First-principles data

Within r2SCAN+rVV10, NiAs-type RhTe(10-11)/hexagonal AlN(10-10) (remark: this method failed a lab check: work of separation) is found to have a work of separation of 1.03 J/m².
Within r2SCAN+rVV10 with HSE06 band edges, defect chalcopyrite ZnAl<sub>2</sub>Se<sub>4</sub>(100) with a monoclinic InGa<sub>3</sub>N<sub>4</sub>(010) [wurtzite (11-20)] overlayer is found to have a valence offset (film less substrate) of 2.05 eV and a conduction offset (film less substrate) of 1.01 eV.
orthorhombic ZrGe<sub>2</sub>(010)/cubic LiBr(100) was studied in r2SCAN+rVV10 (remark: this method failed a lab check: work of separation), where its work of separation equals 0.912 J/m².
tetragonal LaOCl(001)/cubic GaAs(110), lattice match 2 was studied in r2SCAN+rVV10, where its work of separation equals 0.182 J/m², its shortest distance across equals 3.44 Å and its interface dipole equals 0.0663 eV.
tetragonal CoGa<sub>3</sub>(001)/B3 AlSb(100) was studied in r2SCAN+rVV10 (remark: this method failed a lab check: work of separation), where its work of separation equals 2.52 J/m².
Within r2SCAN+rVV10, monoclinic NdPO<sub>4</sub>(011)/tetragonal SrCu<sub>2</sub>O<sub>2</sub>(101) is found to have a work of separation of 1.00 J/m², a shortest distance across of 2.12 Å and an interface dipole of 0.566 eV.
NaCl-type InTe(100) on tetragonal ZnF<sub>2</sub>(100) was studied in r2SCAN+rVV10 with HSE06 band edges (remark: this method failed a lab check: a barrier's change between two metals on one substrate), where its electron barrier equals 0.496 eV and its hole barrier equals 5.66 eV.
the Nb<sub>5</sub>Si<sub>3</sub>/Si(100) metal-semiconductor junction was studied in r²SCAN, where its interface energy equals 1.57 J/m².
BeGeN<sub>2</sub> (space group I-42d, #122) was studied in r2SCAN+rVV10, where its energy of formation equals -0.81 eV/atom.
Within r²SCAN, ZnOsHf<sub>2</sub> (space group P4/mmm, #123) is found to have an energy of formation of -0.52 eV/atom.
Within r2SCAN+rVV10 with HSE06 band edges, a ZrSeS/MoSe<sub>2</sub> heterobilayer (remark: this method failed a lab check: barrier for holes) is found to have a hole barrier from the lower sheet into the upper of 0.597 eV.
Within r²SCAN, BeTi<sub>7</sub>B<sub>8</sub>C<sub>2</sub> (space group P-3m1, #164) is found to have a density of 4.41 g/cm³, an energy above competing phases of 51 meV/atom, a cohesive energy of 6.59 eV/atom and a states at Fermi level of 0.16 per eV per atom.